DFT results

[r2SCAN meta-GGA] CsRbZn8Sb2Te6O32 [P-1, No. 2]: weighted surface energy of the Wulff shape = 0.48 J m-2, Wulff area fraction of the main facet family = 39 %, flatness of the crystal's equilibrium form = 1.37, degree of elongation of the equilibrium particle shape = 2.47, sphericity (Wulff construction) = 0.78, formation energy of a 5-nanometer particle = -1.311 eV atom⁻¹
[r2SCAN+rVV10] Cs4RbBiNbO3 [Cmc21, No. 36]: weighted surface energy of the Wulff shape = 0.21 J m-2, Wulff area fraction of the main facet family = 42 %, flatness of the crystal's equilibrium form = 1.03, degree of elongation of the equilibrium particle shape = 1.39, sphericity (Wulff construction) = 0.91, formation energy of a 5-nanometer particle = -1.499 eV atom⁻¹
[r2SCAN meta-GGA] Hf5Sn2B8 [P-6m2]: weighted surface energy of the Wulff shape = 1.34 J m-2, Wulff area fraction of the main facet family = 64 %, flatness of the crystal's equilibrium form = 3.49, degree of elongation of the equilibrium particle shape = 1, sphericity (Wulff construction) = 0.71, formation energy of a 5-nanometer particle = -0.702 eV atom⁻¹
[r2SCAN+rVV10] ordered Hg0.5Zn0.5Se [I-42d, No. 122]: weighted surface energy of the Wulff shape = 0.43 J m-2, Wulff area fraction of the main facet family = 57 %, flatness of the crystal's equilibrium form = 1, degree of elongation of the equilibrium particle shape = 1, sphericity (Wulff construction) = 0.93, formation energy of a 5-nanometer particle = -0.437 eV atom⁻¹
[r2SCAN+rVV10] ZnP2 (zinc diphosphide) [P41212, No. 92]: weighted surface energy of the Wulff shape = 0.92 J m-2, Wulff area fraction of the main facet family = 45 %, flatness of the crystal's equilibrium form = 1.17, degree of elongation of the equilibrium particle shape = 1, sphericity (Wulff construction) = 0.93, formation energy of a 5-nanometer particle = -0.164 eV atom⁻¹
[r2SCAN+rVV10] Sr3BiAs3 [P213, No. 198]: weighted surface energy of the Wulff shape = 0.74 J m-2, flatness of the crystal's equilibrium form = 1, degree of elongation of the equilibrium particle shape = 1, sphericity (Wulff construction) = 0.95, formation energy of a 5-nanometer particle = -0.932 eV atom⁻¹
[r2SCAN+U] ordered W0.5Mo0.5O3 [P2/m, No. 10]: weighted surface energy of the Wulff shape = 0.55 J m-2, Wulff area fraction of the main facet family = 43 %, flatness of the crystal's equilibrium form = 1.17, degree of elongation of the equilibrium particle shape = 1.62, sphericity (Wulff construction) = 0.81, formation energy of a 5-nanometer particle = -1.962 eV atom⁻¹
[r2SCAN meta-GGA] Ti6Sn2C [Fm-3m, No. 225], face: (1 0 0): weighted surface energy of the Wulff shape = 1.73 J m-2, flatness of the crystal's equilibrium form = 1, degree of elongation of the equilibrium particle shape = 1, sphericity (Wulff construction) = 0.93, formation energy of a 5-nanometer particle = -0.290 eV atom⁻¹, proportion of the equilibrium crystal habit covered by {100} faces = 33 %
[r2SCAN meta-GGA] Hf2TiO6 [P-1, No. 2]: weighted surface energy of the Wulff shape = 0.93 J m-2, Wulff area fraction of the main facet family = 31 %, flatness of the crystal's equilibrium form = 1.18, degree of elongation of the equilibrium particle shape = 1.37, sphericity (Wulff construction) = 0.85, formation energy of a 5-nanometer particle = -3.499 eV atom⁻¹
[r2SCAN meta-GGA] LaHf2NbC2N2 [R-3m, No. 166]: weighted surface energy of the Wulff shape = 1.38 J m-2, flatness of the crystal's equilibrium form = 1.08, degree of elongation of the equilibrium particle shape = 1, sphericity (Wulff construction) = 0.86, formation energy of a 5-nanometer particle = -1.152 eV atom⁻¹
[r2SCAN+rVV10] K3Ba2La3Pt4Zn4C12 [P-3m1, No. 164]: weighted surface energy of the Wulff shape = 0.50 J m-2, Wulff area fraction of the main facet family = 75 %, flatness of the crystal's equilibrium form = 5.66, degree of elongation of the equilibrium particle shape = 1, sphericity (Wulff construction) = 0.58, formation energy of a 5-nanometer particle = -0.294 eV atom⁻¹
[r2SCAN meta-GGA] Ta3Al3C [Fd-3m, No. 227]: weighted surface energy of the Wulff shape = 2.19 J m-2, Wulff area fraction of the main facet family = 44 %, flatness of the crystal's equilibrium form = 1, degree of elongation of the equilibrium particle shape = 1, sphericity (Wulff construction) = 0.96, formation energy of a 5-nanometer particle = -0.215 eV atom⁻¹
[r2SCAN meta-GGA] Zr5TaSb3 [Immm, No. 71]: weighted surface energy of the Wulff shape = 1.37 J m-2, Wulff area fraction of the main facet family = 50 %, flatness of the crystal's equilibrium form = 1.05, degree of elongation of the equilibrium particle shape = 1.07, sphericity (Wulff construction) = 0.91, formation energy of a 5-nanometer particle = -0.425 eV atom⁻¹
[r2SCAN meta-GGA] KCr20S32 [C2/m, No. 12]: weighted surface energy of the Wulff shape = 0.17 J m-2, Wulff area fraction of the main facet family = 80 %, flatness of the crystal's equilibrium form = 6.89, degree of elongation of the equilibrium particle shape = 1.48
[r2SCAN+U+rVV10] α-cesium orthomolybdate [Pnma, No. 62]: weighted surface energy of the Wulff shape = 0.33 J m-2, Wulff area fraction of the main facet family = 27 %, flatness of the crystal's equilibrium form = 1.1, degree of elongation of the equilibrium particle shape = 1.03, sphericity (Wulff construction) = 0.95, formation energy of a 5-nanometer particle = -2.143 eV atom⁻¹
[r2SCAN meta-GGA] Ta [Pmma]: weighted surface energy of the Wulff shape = 2.64 J m-2, Wulff area fraction of the main facet family = 25 %, flatness of the crystal's equilibrium form = 1.04, degree of elongation of the equilibrium particle shape = 1.02, sphericity (Wulff construction) = 0.95, formation energy of a 5-nanometer particle = 0.435 eV atom⁻¹ [expt.: Ta (Im-3m): mean surface energy 2.5 J/m² (at the melting point)]
[r2SCAN meta-GGA] Mn4Rh3Pd2Hg3 [Pmmm, No. 47]: weighted surface energy of the Wulff shape = 0.78 J m-2, Wulff area fraction of the main facet family = 59 %, flatness of the crystal's equilibrium form = 2.95, degree of elongation of the equilibrium particle shape = 1, sphericity (Wulff construction) = 0.75, formation energy of a 5-nanometer particle = -0.198 eV atom⁻¹
[r2SCAN meta-GGA] LiCu4Sb [F-43m, No. 216], face: (1 0 0): weighted surface energy of the Wulff shape = 1.18 J m-2, flatness of the crystal's equilibrium form = 1, degree of elongation of the equilibrium particle shape = 1, sphericity (Wulff construction) = 0.98, formation energy of a 5-nanometer particle = 0.011 eV atom⁻¹, proportion of the equilibrium crystal habit covered by {100} faces = 23 %
[r2SCAN meta-GGA] thortveitite-type dicalcium diarsenate: weighted surface energy of the Wulff shape = 0.74 J m-2, Wulff area fraction of the main facet family = 41 %, flatness of the crystal's equilibrium form = 1.1, degree of elongation of the equilibrium particle shape = 1.08, sphericity (Wulff construction) = 0.92, formation energy of a 5-nanometer particle = -2.182 eV atom⁻¹
[r2SCAN meta-GGA] Ca3N2 (tricalcium dinitride) [C2/m, No. 12]: weighted surface energy of the Wulff shape = 0.66 J m-2, Wulff area fraction of the main facet family = 44 %, flatness of the crystal's equilibrium form = 1.86, degree of elongation of the equilibrium particle shape = 1.11, sphericity (Wulff construction) = 0.83, formation energy of a 5-nanometer particle = -0.795 eV atom⁻¹
[r2SCAN meta-GGA] SrUO4 (strontium monouranate) [Pbcm, No. 57]: weighted surface energy of the Wulff shape = 0.85 J m-2, Wulff area fraction of the main facet family = 52 %, flatness of the crystal's equilibrium form = 1.15, degree of elongation of the equilibrium particle shape = 1.09, sphericity (Wulff construction) = 0.89, formation energy of a 5-nanometer particle = -3.324 eV atom⁻¹
[r2SCAN meta-GGA] β-trigermanium tetranitride [P63/m, No. 176] (remark: with most of the surface rearranged): weighted surface energy of the Wulff shape = 1.84 J m-2, flatness of the crystal's equilibrium form = 1, degree of elongation of the equilibrium particle shape = 1.35, sphericity (Wulff construction) = 0.92, formation energy of a 5-nanometer particle = 0.022 eV atom⁻¹
[r2SCAN meta-GGA] TmAgSi [P-62m, No. 189], face: (0 0 1): weighted surface energy of the Wulff shape = 1.42 J m-2, flatness of the crystal's equilibrium form = 1.04, degree of elongation of the equilibrium particle shape = 1, sphericity (Wulff construction) = 0.95, formation energy of a 5-nanometer particle = -0.425 eV atom⁻¹, proportion of the equilibrium crystal habit covered by {0001} faces = 0.0 %
[r2SCAN meta-GGA] NaTa7Nb2W4Se2 [P4/mmm]: weighted surface energy of the Wulff shape = 0.76 J m-2, Wulff area fraction of the main facet family = 76 %, flatness of the crystal's equilibrium form = 6.1, degree of elongation of the equilibrium particle shape = 1, sphericity (Wulff construction) = 0.55, formation energy of a 5-nanometer particle = -0.109 eV atom⁻¹
[r2SCAN+D4] ScSb4Te2 [R-3m, No. 166]: weighted surface energy of the Wulff shape = 0.38 J m-2, Wulff area fraction of the main facet family = 53 %, flatness of the crystal's equilibrium form = 1.6, degree of elongation of the equilibrium particle shape = 1, sphericity (Wulff construction) = 0.85, formation energy of a 5-nanometer particle = -0.400 eV atom⁻¹
[r2SCAN meta-GGA] full-Heusler Pd2MnGe: weighted surface energy of the Wulff shape = 1.09 J m-2, flatness of the crystal's equilibrium form = 1, degree of elongation of the equilibrium particle shape = 1, formation energy of a 5-nanometer particle = -0.293 eV atom⁻¹
[r2SCAN meta-GGA] PbBiCrO4 [P42/m, No. 84]: weighted surface energy of the Wulff shape = 0.72 J m-2, Wulff area fraction of the main facet family = 31 %, flatness of the crystal's equilibrium form = 1, degree of elongation of the equilibrium particle shape = 1.08, sphericity (Wulff construction) = 0.95, formation energy of a 5-nanometer particle = -1.589 eV atom⁻¹
[r2SCAN meta-GGA] RbZr5ON5 [P21/m, No. 11]: weighted surface energy of the Wulff shape = 0.72 J m-2, Wulff area fraction of the main facet family = 68 %, flatness of the crystal's equilibrium form = 3.85, degree of elongation of the equilibrium particle shape = 1.1, sphericity (Wulff construction) = 0.65, formation energy of a 5-nanometer particle = -1.851 eV atom⁻¹
[r2SCAN meta-GGA] Ga33O47 [Pm, No. 6]: weighted surface energy of the Wulff shape = 1.06 J m-2, Wulff area fraction of the main facet family = 53 %, flatness of the crystal's equilibrium form = 2.17, degree of elongation of the equilibrium particle shape = 1.09, sphericity (Wulff construction) = 0.79, formation energy of a 5-nanometer particle = -1.909 eV atom⁻¹
[r2SCAN+rVV10] CsSc16Te20 [P-6m2, No. 187]: weighted surface energy of the Wulff shape = 0.29 J m-2, Wulff area fraction of the main facet family = 69 %, flatness of the crystal's equilibrium form = 4.04, degree of elongation of the equilibrium particle shape = 1, formation energy of a 5-nanometer particle = -1.294 eV atom⁻¹
[r2SCAN+rVV10] NbWTe4 [Pmn21, No. 31]: weighted surface energy of the Wulff shape = 0.43 J m-2, Wulff area fraction of the main facet family = 55 %, flatness of the crystal's equilibrium form = 2.76, degree of elongation of the equilibrium particle shape = 1.05, sphericity (Wulff construction) = 0.77, formation energy of a 5-nanometer particle = -0.204 eV atom⁻¹
[r2SCAN meta-GGA] spinel CoV2O4: weighted surface energy of the Wulff shape = 1.45 J m-2, flatness of the crystal's equilibrium form = 1, degree of elongation of the equilibrium particle shape = 1, sphericity (Wulff construction) = 0.95, formation energy of a 5-nanometer particle = -2.139 eV atom⁻¹